Computed values

Crystal  Symmetry  Theory  Energy given off on taking up H2 [eV per molecule]  Mass that the first step takes up as H2 [%]
Zr6CoSn2  P-62m, #189  r2SCAN  1.95  0.20